crystal  symmetry  theory  remark  ΔE$_f$ [eV/atom]
AuGeTaO$_5$  C2/c, #15  r2SCAN+D3(BJ)-ATM  doubtful: it includes the strain energy of another functional's geometry  -1.9
SnZrTi$_2$S$_8$  Cm, #8  HSE06+D3(BJ)  -  -1.3